Calculated properties

Crystal  System  Method  Remark  Reaction energy of ligand uptake [eV]
fluorinated rutile SnO2(110) (9.3 F/nm²)  reaction Sn* + NMe3(g) → Sn(NMe3)* at a top Sn atom (originally bonded to 5 O and 1 F), periodic surface cell, 1.29 nm² in area  rev-vdW-DF2//r2SCAN+rVV10  not checked against measurements; a state may be metastable; sensitive to the slab's thickness  -0.27